According to r2SCAN with the coupling to phonons, MoNiB2 (space group Pnma) has a r2SCAN electronic specific heat coefficient γ, including any spin-orbit correction of 2.48 mJ/(mol K²).